{"compound": "AlGaN₂ (0001) covered by ErH₂", "method": "r2SCAN", "areal energy density of the interface [J m⁻²]": 0.81}
{"compound": "InP (110) covered by Yb₃Si₅", "method": "r2SCAN", "areal energy density of the interface [J m⁻²]": -0.19}